Calculated properties

compound & system & method & remark & result \\
\hline
the gas-phase ion-pair formation e⁻ + InMe(OH2) → InMe⁻ + H2O⁺ + e⁻ & - & PBE0-D3(BJ)//ωB97X-D3(BJ) & not checked against measurements & thermochemical reaction threshold ΔE(0 K) 12.40 eV \\
Si & silicon vacancy paired with nitrogen at a substitutional site, charge 0, spin 1/2, about Cs symmetry, nucleus: Si with 4 Si at 2.36 Å, 5.92 Å from the atom with the most spin, mean of 2 alike & DD-PBE0 on HSE06 geometries & the isotropic part lacks core polarization & ²⁹Si isotropic hf coupling (A_xx + A_yy + A_zz)/3 -11.9 MHz; b(²⁹Si) (A∥ = a + 2b) -2.07 MHz \\